DFT results

reaction Ru(Me-amd)2* → Ru(CH3NC(CH3)NCH2)(Me-amd)* + H* on Ru(0001), Me-amd: N,N'-dimethylacetamidinate / r²SCAN+rVV10//rev-vdW-DF2 (remark: this method puts whole depositions too far uphill) / reaction energy relative to isolated adsorbed species, without coadsorbate interactions: -0.47 eV
reaction Mo(CH2CHCH2)Cp(CO)2* + H* → Mo(CH2CHCH2)(CO)2* + CpH* on Mo(321) / RPBE//rev-vdW-DF2 (remark: this method puts whole depositions too far uphill) / reaction energy relative to isolated adsorbed species, without coadsorbate interactions: -0.95 eV